DFT results

gas-phase protolysis Rh(Me-amd)(CO)2 + HCl → RhCl(CO)2 + HMe-amd, HMe-amd: N,N'-dimethylacetamidine, Me-amd: N,N'-dimethylacetamidinate
functional: transition-state theory with Eckart tunneling on PW6B95-D3(BJ)//ωB97X-D3(BJ)
remark: the same calculation in ωB97M-V missed its lab check on rates; overstated, as the saddle lies below the reactants; the pair may be trapped as a complex
log10 of the high-pressure-limit rate constant (cm³ molecule⁻¹ s⁻¹) at 100 °C: -13.0
log10 of the high-pressure-limit rate constant (cm³ molecule⁻¹ s⁻¹) at 200 °C: -12.6
log10 of the high-pressure-limit rate constant (cm³ molecule⁻¹ s⁻¹) at 300 °C: -12.9
log10 of the high-pressure-limit rate constant (cm³ molecule⁻¹ s⁻¹) at 400 °C: -13.0

gas-phase oxidative addition Rh(C2H4)(acac) + CH3CH2I → Rh(C2H4)(C2H5)(acac)I, acac: acetylacetonate
functional: transition-state theory with Eckart tunneling on PBE0-D3(BJ)//ωB97X-D3(BJ)
remark: the same calculation in ωB97M-V missed its lab check on rates; overstated, as the saddle lies below the reactants; may be far slower at low pressure; backside and radical paths weren't searched
log10 of the high-pressure-limit rate constant (cm³ molecule⁻¹ s⁻¹) at 100 °C: -11.7
log10 of the high-pressure-limit rate constant (cm³ molecule⁻¹ s⁻¹) at 200 °C: -12.5
log10 of the high-pressure-limit rate constant (cm³ molecule⁻¹ s⁻¹) at 300 °C: -13.1
log10 of the high-pressure-limit rate constant (cm³ molecule⁻¹ s⁻¹) at 400 °C: -13.4

gas-phase reaction HfCl4 + Si(OH)2(OSiH3)2 → Hf(OSi(OH)(OSiH3)2)Cl3 + HCl, second reactant: a molecular model of a geminal silanol; surface modeled: silica
functional: transition-state theory with Eckart tunneling on PBE0-D3(BJ)//ωB97X-D3(BJ)
remark: not checked against measurements; another of the model's groups binds in the highest saddle, which may lie too low; overstated, as the saddle lies below the reactants
log10 of the high-pressure-limit rate constant (cm³ molecule⁻¹ s⁻¹) at 100 °C: -13.6
log10 of the high-pressure-limit rate constant (cm³ molecule⁻¹ s⁻¹) at 200 °C: -14.2
log10 of the high-pressure-limit rate constant (cm³ molecule⁻¹ s⁻¹) at 300 °C: -14.5
log10 of the high-pressure-limit rate constant (cm³ molecule⁻¹ s⁻¹) at 400 °C: -14.8

gas-phase abstraction reaction of H atoms with SiH3Cl to give SiH3 and HCl
functional: transition-state theory with Eckart tunneling on CCSD(T)//ωB97X-D3(BJ)
remark: this method's rates of abstraction were about tenfold off measurements; a lower saddle may exist
log10 of the high-pressure-limit rate constant (cm³ molecule⁻¹ s⁻¹) at 100 °C: -22.4
log10 of the high-pressure-limit rate constant (cm³ molecule⁻¹ s⁻¹) at 200 °C: -19.8
log10 of the high-pressure-limit rate constant (cm³ molecule⁻¹ s⁻¹) at 300 °C: -18.1
log10 of the high-pressure-limit rate constant (cm³ molecule⁻¹ s⁻¹) at 400 °C: -16.9

gas-phase formation of SiHCl3 and H2 from SiH2Cl2 and HCl by protonolysis
functional: transition-state theory with Eckart tunneling on ωB97M-V//ωB97X-D3(BJ)
remark: this method missed its lab check on rates
log10 of the high-pressure-limit rate constant (cm³ molecule⁻¹ s⁻¹) at 100 °C: -34.5
log10 of the high-pressure-limit rate constant (cm³ molecule⁻¹ s⁻¹) at 200 °C: -29.9
log10 of the high-pressure-limit rate constant (cm³ molecule⁻¹ s⁻¹) at 300 °C: -26.9
log10 of the high-pressure-limit rate constant (cm³ molecule⁻¹ s⁻¹) at 400 °C: -24.7

gas-phase oxidative addition WCp2 + CH3OH → WH(CH3O)Cp2
functional: transition-state theory with Eckart tunneling on r2SCAN-D4//ωB97X-D3(BJ)
remark: the same calculation in ωB97M-V missed its lab check on rates; needs a change of spin, so may be far slower; may be far slower at low pressure; strong spin-orbit coupling is left out
base-10 logarithm of the bimolecular rate constant in cm³ molecule⁻¹ s⁻¹ for the singlet path at 100 °C in the high-pressure limit: -16.4
base-10 logarithm of the bimolecular rate constant in cm³ molecule⁻¹ s⁻¹ for the singlet path at 200 °C in the high-pressure limit: -16.2
base-10 logarithm of the bimolecular rate constant in cm³ molecule⁻¹ s⁻¹ for the singlet path at 300 °C in the high-pressure limit: -16.0
base-10 logarithm of the bimolecular rate constant in cm³ molecule⁻¹ s⁻¹ for the singlet path at 400 °C in the high-pressure limit: -15.8

gas-phase reaction of TiBr4 with CH3CH(CH3)OH to form Ti(CH3CH(CH3)O)Br3 by proton transfer and HBr elimination
functional: transition-state theory with Eckart tunneling on PW6B95-D3(BJ)//ωB97X-D3(BJ)
remark: the same calculation in ωB97M-V missed its lab check on rates
log10 of the high-pressure-limit rate constant (cm³ molecule⁻¹ s⁻¹) at 100 °C: -16.8
log10 of the high-pressure-limit rate constant (cm³ molecule⁻¹ s⁻¹) at 200 °C: -16.4
log10 of the high-pressure-limit rate constant (cm³ molecule⁻¹ s⁻¹) at 300 °C: -16.1
log10 of the high-pressure-limit rate constant (cm³ molecule⁻¹ s⁻¹) at 400 °C: -15.9

the gas-phase silylation Si(CH3)3(N(CH3)2) + SiH4 → CH3N(CH3)Si(CH3)2SiH3 + CH4
functional: transition-state theory with Eckart tunneling on PBE0-D3(BJ)//ωB97X-D3(BJ)
remark: not checked against measurements
log10 of the high-pressure-limit rate constant (cm³ molecule⁻¹ s⁻¹) at 100 °C: -52.8
log10 of the high-pressure-limit rate constant (cm³ molecule⁻¹ s⁻¹) at 200 °C: -44.6
log10 of the high-pressure-limit rate constant (cm³ molecule⁻¹ s⁻¹) at 300 °C: -39.1
log10 of the high-pressure-limit rate constant (cm³ molecule⁻¹ s⁻¹) at 400 °C: -35.3

gas-phase formation of Al(SiH3)(CH3)Cl and CH4 from Al(CH3)2Cl and SiH4 by silylation
functional: transition-state theory with Eckart tunneling on ωB97M-V//ωB97X-D3(BJ)
remark: not checked against measurements
log10 of the high-pressure-limit rate constant (cm³ molecule⁻¹ s⁻¹) at 100 °C: -33.9
log10 of the high-pressure-limit rate constant (cm³ molecule⁻¹ s⁻¹) at 200 °C: -29.6
log10 of the high-pressure-limit rate constant (cm³ molecule⁻¹ s⁻¹) at 300 °C: -26.6
log10 of the high-pressure-limit rate constant (cm³ molecule⁻¹ s⁻¹) at 400 °C: -24.5

ligand redistribution GaF3(g) + AlH3(g) → GaHF2(g) + AlH2F(g)
functional: transition-state theory with Eckart tunneling on r2SCAN-D4//ωB97X-D3(BJ)
remark: not checked against measurements; in ωB97M-V at 300 °C it's limited by collisions, so only an upper bound; overstated, as the saddle lies below the reactants; the pair may be trapped as a complex
log10 of the high-pressure-limit rate constant (cm³ molecule⁻¹ s⁻¹) at 100 °C: -9.3
log10 of the high-pressure-limit rate constant (cm³ molecule⁻¹ s⁻¹) at 200 °C: -9.3
log10 of the high-pressure-limit rate constant (cm³ molecule⁻¹ s⁻¹) at 300 °C: -9.3
log10 of the high-pressure-limit rate constant (cm³ molecule⁻¹ s⁻¹) at 400 °C: -9.2

gas-phase reaction HfCpCl3 + Si(NH2)3 → HfCpCl2 + SiCl(NH2)3, second reactant: a molecular model of a K centre, which is a threefold Si with an unpaired electron; surface modeled: silicon nitride
functional: transition-state theory with Eckart tunneling on PBE0-D3(BJ)//ωB97X-D3(BJ)
remark: not checked against measurements; another of the model's groups binds in the highest saddle, which may lie too low; a far lower saddle may exist; overstated, as the saddle lies below the reactants; strong spin-orbit coupling is left out
log10 of the high-pressure-limit rate constant (cm³ molecule⁻¹ s⁻¹) at 100 °C: -16.6
log10 of the high-pressure-limit rate constant (cm³ molecule⁻¹ s⁻¹) at 200 °C: -16.7
log10 of the high-pressure-limit rate constant (cm³ molecule⁻¹ s⁻¹) at 300 °C: -16.8
log10 of the high-pressure-limit rate constant (cm³ molecule⁻¹ s⁻¹) at 400 °C: -16.8

gas-phase ligand exchange Rh(acac)(cod) + Si2H6 → RhH(cod) + CH3C(O)CHC(CH3)OSiH2SiH3, acac: acetylacetonate, cod: 1,5-cyclooctadiene
functional: transition-state theory with Eckart tunneling on PBE0-D3(BJ)//ωB97X-D3(BJ)
remark: not checked against measurements
log10 of the high-pressure-limit rate constant (cm³ molecule⁻¹ s⁻¹) at 100 °C: -28.1
log10 of the high-pressure-limit rate constant (cm³ molecule⁻¹ s⁻¹) at 200 °C: -23.8
log10 of the high-pressure-limit rate constant (cm³ molecule⁻¹ s⁻¹) at 300 °C: -21.8
log10 of the high-pressure-limit rate constant (cm³ molecule⁻¹ s⁻¹) at 400 °C: -20.7

gas-phase reaction CH3CH2SH + SiCl(OSiH3)3 → HCl + Si(OSiH3)3(SCH2CH3), second reactant: a molecular model of a chloride; surface modeled: silica
functional: transition-state theory with Eckart tunneling on PBE0-D3(BJ)//ωB97X-D3(BJ)
remark: not checked against measurements
log10 of the high-pressure-limit rate constant (cm³ molecule⁻¹ s⁻¹) at 100 °C: -30.7
log10 of the high-pressure-limit rate constant (cm³ molecule⁻¹ s⁻¹) at 200 °C: -27.8
log10 of the high-pressure-limit rate constant (cm³ molecule⁻¹ s⁻¹) at 300 °C: -25.9
log10 of the high-pressure-limit rate constant (cm³ molecule⁻¹ s⁻¹) at 400 °C: -24.5

ligand redistribution AlF3(g) + SiH2Cl2(g) → AlHF2(g) + SiHCl2F(g)
functional: transition-state theory with Eckart tunneling on ωB97M-V//ωB97X-D3(BJ)
remark: not checked against measurements
log10 of the high-pressure-limit rate constant (cm³ molecule⁻¹ s⁻¹) at 100 °C: -18.9
log10 of the high-pressure-limit rate constant (cm³ molecule⁻¹ s⁻¹) at 200 °C: -18.0
log10 of the high-pressure-limit rate constant (cm³ molecule⁻¹ s⁻¹) at 300 °C: -17.3
log10 of the high-pressure-limit rate constant (cm³ molecule⁻¹ s⁻¹) at 400 °C: -16.9

gas-phase reaction Hf(CH3)2Cp2 + SiH(OSiH3)3 → Hf(Si(OSiH3)3)(CH3)2Cp + CpH, second reactant: a molecular model of a hydride; surface modeled: silica
functional: transition-state theory with Eckart tunneling on PW6B95-D3(BJ)//ωB97X-D3(BJ)
remark: not checked against measurements
log10 of the high-pressure-limit rate constant (cm³ molecule⁻¹ s⁻¹) at 100 °C: -47.5
log10 of the high-pressure-limit rate constant (cm³ molecule⁻¹ s⁻¹) at 200 °C: -41.2
log10 of the high-pressure-limit rate constant (cm³ molecule⁻¹ s⁻¹) at 300 °C: -37.1
log10 of the high-pressure-limit rate constant (cm³ molecule⁻¹ s⁻¹) at 400 °C: -34.2

addition channel of the gas-phase MoO2Br2 + HCl reaction leading to MoO(OH)Br2Cl
functional: transition-state theory with Eckart tunneling on r2SCAN-D4//ωB97X-D3(BJ)
remark: not checked against measurements; part of the path wasn't followed, so the barrier may be higher; may be far slower at low pressure
log10 of the high-pressure-limit rate constant (cm³ molecule⁻¹ s⁻¹) at 100 °C: -20.0
log10 of the high-pressure-limit rate constant (cm³ molecule⁻¹ s⁻¹) at 200 °C: -18.6
log10 of the high-pressure-limit rate constant (cm³ molecule⁻¹ s⁻¹) at 300 °C: -17.7
log10 of the high-pressure-limit rate constant (cm³ molecule⁻¹ s⁻¹) at 400 °C: -17.0